Simulation summary

We ran r²SCAN on Mg6AlSn (P4/mmm, no. 123) and found that its atomic volume is 21.5 A^3/atom.